According to optB88-vdW on rev-vdW-DF2 geometries, an ordered monolayer of the phosphonic acid C11H23O3P (R-PO(OH)2 → RPO3H* + ½ H2, R = undec-10-enyl) on clean Co(0001) (molecules packed at 3.17 per nm², 1 to a cell) (remark: not checked against measurements; uncertain by about 0.2 μB) has a coating-induced spin moment change of the ferromagnetic slab of 0.1 μB per molecule.